CdAlInO4 in Imma
functional: mBEEF
excess enthalpy over a mechanical mixture of Fd-3m CdAl2O4 and Fd-3m CdIn2O4: 37.58 meV atom⁻¹